First-principles data

Within PBE0-D3(BJ) on r2SCAN+rVV10 geometries, one Kr atom in amorphous-phase SnO₂ (remark: not checked against measurements; a learned potential made the glass) is found to have an E(host + gas) − E(host) − E(free gas) at the most stable site (median of 5 cells) of 2.09 eV.